r2SCAN meta-GGA predicts that a substitutional S atom paired with a substitutional P atom in Ge (at the measured lattice, charge +1, C3v symmetry, atom: the defect's S, with 3 Ge as neighbours) has a largest eigenvalue of the on-site force-constant matrix (all other atoms held fixed) of 9.21 eV/Å², an on-site IFC (intermediate axis, other atoms fixed) of 9.20 eV/Å² and a lowest eigenvalue of the single-atom Hessian (all other atoms frozen) of 2.11 eV/Å².
r2SCAN meta-GGA predicts that an O atom (bonded to 1 In and 2 Zn; 1.42 Å from the defect) at interstitial H (charge +1; as a hydroxyl; nearest metals Zn at 2.4 Å, Zn at 2.4 Å, Zn at 2.5 Å, Zn at 2.6 Å and In at 2.6 Å) in indium zinc oxide (amorphous, 1 In per 2 Zn) (remark: not checked against measurements; a learned potential made the glass; without the cell's charged background, about 0.2 eV higher per unit of positive charge; with the core hole its sign may differ) has an initial-state oxygen 1s core-electron binding energy minus its mean value in the film without defects of 0.49 eV and an initial-state chemical shift of the O 1s XPS binding energy from the same atom's defect-free value of 0.51 eV.
r2SCAN meta-GGA predicts that an O atom (bonded to 4 In; 2.52 Å from the defect) at an O vacancy holding one H (charge +1; as H on metal; the missing O was bonded to 3 In; nearest metals In at 1.9 Å, In at 2.0 Å, In at 2.1 Å, Zn at 3.5 Å and In at 3.5 Å) in indium zinc oxide (amorphous, 5 In per 1 Zn) (remark: such values missed their lab check; a learned potential made the glass; the sign means little, as η is near 1) has a ¹⁷O quadrupolar coupling constant C_Q of -2.36 MHz and an EFG tensor asymmetry of 0.94.
ωB97M-V//ωB97X-D3(BJ) predicts that the gas-phase ion-pair formation e⁻ + SnMe3(NiPr2) → SnMe3⁻ + NiPr2⁺ (rearranged) + e⁻ (remark: not checked against measurements) has an Eth (thermochemical, 0 K) of 5.72 eV.
r²SCAN on r²SCAN+rVV10 geometries gives a C atom (in C12H30N4W; bonded to 3 H and N; C-N 1.48 Å) of reacted W(NtBu)2(NMe2)2 (turned into C12H31N4OW (with OH from the slab, on Hf and O)) on hydroxylated m-HfO2(-111) with terminal and bridging OH coverages of 2.3 and 2.3 nm⁻² (surface concentration Γ = 0.57 nm⁻²) (remark: other products may be lower) a ground-state partial charge on C from Bader analysis of 0.24 e, a C Bader charge (core-hole state, incl. hole charge) of -0.84 e and an adsorbate's uptake of Bader electrons in response to core ionisation (overstates the charge transfer) of 0.16.
r2SCAN meta-GGA gives Br interstitial migration in AlAs (path: the lowest for long-range travel, charge +1) (remark: not checked against measurements) a lowest eigenvalue of the saddle-point elastic dipole tensor relative to the orientation-averaged ground state (positive for lattice expansion) of -0.2 eV, a ΔP2 (ΔP1 ≤ ΔP2 ≤ ΔP3), principal values of the saddle-point elastic dipole minus the orientation-averaged ground-state dipole, positive = expansive of -0.2 eV and a maximum eigenvalue of the elastic dipole difference P_saddle − ⟨Pgs⟩, with ⟨ ⟩ the average over orientations (positive = expansive) of 7.0 eV.
DFT (PBEsol) gives layered hexagonal Zn0.67Mg0.33O (layers constrained to be planar) doped with 8.33% Li on the cation sublattice and charge-compensated by 4.17% vacancies on the O sublattice (zero pressure, one Zn28Mg16Li4O46 SQS) (remark: not checked against measurements) an energy relative to the wurtzite-type (B4) structure of 37.7 meV per formula unit.
r2SCAN meta-GGA gives CdTe (F-43m) with Cu replacing 3.12% of the Cd atoms (4.5×10²⁰ cm⁻³) (periodically arranged neutral impurities, cell dimensions from r2SCAN+rVV10 for the undoped crystal, no spin-orbit interaction) (remark: not checked against measurements) a band-unfolding weight on the Fermi surface of 70 %, a relative Cu weight in the band's Fermi-surface states of 18 % and a pre-doping band weight on the replaced atom at EF of 0.5 %.